| formula | theory | remark | reaction energy (each species adsorbed separately) [eV] |
|---|---|---|---|
| the reaction Mo(NO)* → Mo* + NO* on Mo(110) | RPBE//rev-vdW-DF2 | this method puts whole depositions too far uphill; a ligand is bound by another atom than usual | -0.03 |